Calculated properties

| compound | space group | case | method | remark | result |
|---|---|---|---|---|---|
| wurtzite GaN | P63mc | Al on Ga's site next to Li on Ga's site, charge 0, spin 1, about C1 symmetry, nucleus: Ga with 4 N at 1.92 to 1.96 Å, 1.96 Å from the atom with the most spin | r2SCAN on HSE06 geometries | - | C$_{Q}$(⁶⁹Ga) 12.9 MHz; spin density integrated over the atom's Voronoi cell -0.005 electrons |
| beta-Ga$_{2}$O$_{3}$ | - | Cl–Be defect pair (Cl$_{O}$–Be$_{Ga}$), charge +1, spin 1/2, on the Ga site with 4 O at a mean 1.84 Å and the O site with 3 Ga at a mean 1.91 Å, about C1 symmetry, nucleus: Ga with 4 O at 1.82 to 1.94 Å, 1.94 Å from the atom with the most spin | r2SCAN on HSE06 geometries | the sign means little, as η is near 1 | C$_{Q}$(⁶⁹Ga) 27.3 MHz |